Simulation summary

ordered Ga0.6Al0.4Sb (R3m, no. 160), at 6 GPa; BLYP (remark: doubtful: the gap is so narrow that the bands may be inverted); hole mass (harmonic mean over directions) 0.391 m_e
InAlO3 (Cm, no. 8); GGA-PBEsol (remark: doubtful); hole mass (harmonic mean over directions) 3.317 m_e
KO3Br (R3m), +4.5% shear strain between [0001] and [11-20]; LDA; hole mass (harmonic mean over directions) 0.777 m_e; energy relative to the unstrained cell 2.593 meV/atom; shear stress 1.238 GPa
ordered Ga0.25Al0.75N (P3m1, no. 156); LDA; hole mass (harmonic mean over directions) 0.712 m_e
Ba2ZrTiO6 (P4/mmm, no. 123), +1% uniaxial strain along [001]; GLLB-SC (remark: doubtful); hole mass (harmonic mean over directions) 1.742 m_e
Y4MgZnSe8 (F-43m, no. 216), at 1 GPa; vdW-DF; hole mass (harmonic mean over directions) 0.445 m_e
ordered Al0.75Ga0.25P (P-43m, no. 215), +1.6% biaxial strain in the (111) plane, other dimensions held; GGA-PBE; hole mass (harmonic mean over directions) 0.305 m_e; energy relative to the unstrained cell 6.323 meV/atom; mean in-plane stress, positive in tension 3.046 GPa
Ba2PbTi3O9 (P4/mmm, no. 123); GGA-PBEsol (remark: doubtful); hole mass (harmonic mean over directions) 1.533 m_e
ScIn2GaN4 (Cm, no. 8), at 7.5 GPa; GGA-PBEsol (remark: doubtful); hole mass (harmonic mean over directions) 1.212 m_e
CdMg2ZnS3Se (Cm, no. 8), +2.4% biaxial strain in the (001) plane; GGA-PBEsol; hole mass (harmonic mean over directions) 0.457 m_e; energy relative to the unstrained cell 4.180 meV/atom; mean in-plane stress, positive in tension 1.236 GPa
ordered Sn0.2Si0.8C (I-4, no. 82); GGA-PBEsol; hole mass (harmonic mean over directions) 0.477 m_e; shear modulus (Hill average) 159.9 GPa; Young's modulus (Hill average) 379.6 GPa; elastic constant C11 382.3 GPa; elastic constant C12 93.13 GPa
Sn2Ge2SSe3 (Pm, no. 6), +2.25% shear strain between [001] and [100]; rVV10; hole mass (harmonic mean over directions) 0.687 m_e; energy relative to the unstrained cell 0.574 meV/atom; shear stress 0.312 GPa
GeSi2O6 (C222), -1% uniaxial strain along [001]; GGA-PBE (remark: doubtful); hole mass (harmonic mean over directions) 2.840 m_e
In2GaAl3P6 (P-4m2, no. 115), -2% biaxial strain in the (110) plane; GGA-PBEsol; hole mass (harmonic mean over directions) 0.259 m_e; energy relative to the unstrained cell 6.494 meV/atom; mean in-plane stress, positive in tension -2.424 GPa
CdMnSe2 (Cm, no. 8); revTPSS (remark: doubtful); hole mass (harmonic mean over directions) 1.009 m_e
ordered Ge0.2Si0.8 (R3m, no. 160), -1.5% biaxial strain in the (0001) plane; GGA-PBEsol (remark: doubtful: the gap is so narrow that the bands may be inverted); hole mass (harmonic mean over directions) 0.194 m_e